Formula & Space group & Functional & Result \\
\hline
Dy11 Hg9 V4 & Cmmm & DFT (PBE) & unit-cell parameter a 14.73 Å; unit-cell parameter b 21.47 Å; c lattice constant 3.742 Å \\
MgCdZn2Te4 & P3m1 & SevenNet-l3i5 (machine-learned potential) & E_form -0.56 eV/atom \\